When the recoil ejection of Ga(NH2) from the surface of GaN(10-10), with one NH2 on each top Ga and one H on each top N (kick along the outward normal to the group Ga(NH2) as a whole, which has 3 Ga-N bonds to the surface and whose Ga lies 2.47 Å below the highest atom, 0.99 nm² cell at 0 K, one trajectory after a recoil of 12.65 eV) is calculated with r²SCAN molecular dynamics (remark: may be off, as the trajectory didn't conserve energy well), the restoring force on the Ga(NH$_{2}$) group at t = 144.14 fs is 0.07 eV/Å, the restoring force on the Ga(NH$_{2}$) group at t = 202.39 fs is -0.03 eV/Å and the restoring force on the Ga(NH$_{2}$) group at t = 263.3 fs is 0.02 eV/Å.